Within rev-vdW-DF2, the reaction 3 MoO2Cl2(g) → Mo(s) + 2 MoOCl3(g) + 2 O2(g) (remark: this method missed its lab check, putting depositions too far uphill) is found to have an E_elec(products) − E_elec(reactants) of 10.37 eV, a thermodynamic driving force as ΔG of reaction at 200 °C, each gas at 1 bar of 9.42 eV, a thermodynamic driving force as ΔG of reaction at 300 °C, each gas at 1 bar of 9.23 eV and a thermodynamic driving force as ΔG of reaction at 400 °C, each gas at 1 bar of 9.04 eV. the reaction Ru(cod)(CO)3(g) + 8 NH3(g) → Ru(s) + 8 HCN(g) + 3 CO(g) + 14 H2(g) (cod: 1,5-cyclooctadiene) was studied in optB88-vdW//rev-vdW-DF2 (remark: this method missed its lab check, putting depositions too far uphill), where its E_elec(products) − E_elec(reactants) equals 19.13 eV, its thermodynamic driving force as ΔG of reaction at 200 °C, each gas at 1 bar equals 5.18 eV, its thermodynamic driving force as ΔG of reaction at 300 °C, each gas at 1 bar equals 2.99 eV and its thermodynamic driving force as ΔG of reaction at 400 °C, each gas at 1 bar equals 0.76 eV.